Calculations on the second transition state in the aqueous cleavage of the Si-C bond of SiF3-CH2Cl (a cluster model of a low-k film, as made or after a plasma) by HF (3 further explicit waters, etchant at 1 mol/L, associative path; at this point: Si-C breaks and H transfer) with ωB97M-V/SMD//B3LYP-D4 yield a bond order (Wiberg) of the Si–C linkage to the departing fragment of 0.30, a charge of the central Si in Knizia's intrinsic atomic orbital scheme of 1.99 e and an IAO atomic charge on the departing C atom of -0.72 e.